DFT results

| Compound | System | Theory | Remark | ¹⁷⁷Hf Fermi contact hyperfine interaction [MHz] | ¹⁷⁷Hf anisotropic hyperfine parameter b (A∥ = a + 2b) [MHz] |
|---|---|---|---|---|---|
| m-HfO$_{2}$ | carbon incorporated on the oxygen sublattice complexed with niobium incorporated on the hafnium sublattice (CO–NbHf), charge 0, spin 1/2, on the O site with 4 Hf at a mean 2.20 Å, about C1 symmetry, nucleus: Hf with 6 O at 2.03 to 2.25 Å and 1 C at 2.37 Å, 2.37 Å from the atom with the most spin | r²SCAN on HSE06 geometries | hardly checked against measurements for such a metal; this charge is never the stable one; the isotropic part lacks core polarization | 69.5 | 11.7 |